Computed values

formula	symmetry	case	functional	remark	defect formation energy [eV]
Zr2TiAl3	No. 194	V_{Ti}⁰ center, 36-atom cell, from the pure elements	vdW-DF3-opt2	doubtful: it includes the strain energy of another functional's geometry	1.2
TeSe2	No. 5	Te_{i}⁰ center, 24-atom cell, Te-rich	LDA	doubtful: it includes the strain energy of another functional's geometry	1.3
CsCl-type CaPd	No. 221	O_{i}⁰ center, 32-atom cell, Ca-rich	r2SCAN	-	-3.9
Mg4La2PdAu	No. 38	V_{Mg}⁰ center (next to 2 Au, 5 La, 4 Mg and 1 Pd), 32-atom cell, from the pure elements	SevenNet-l3i5 (machine-learned potential)	-	1.1